CGeSi2 in P3m1, -3.6% [0001] uniaxial strain, lateral dimensions fixed
functional: GFN1-xTB (tight binding)
mean density of states in a window of roughly ±0.2 eV centred on EF: 0.051 states/eV per atom
total energy per atom referenced to zero strain: 18.76 meV per atom
uniaxial stress σ (positive in tension): -10.31 GPa

Ag2GaTe4V in I-4, under uniaxial strain of +1% in the [001] direction
functional: LDA
mean strain normal to the load axis: -0.425 %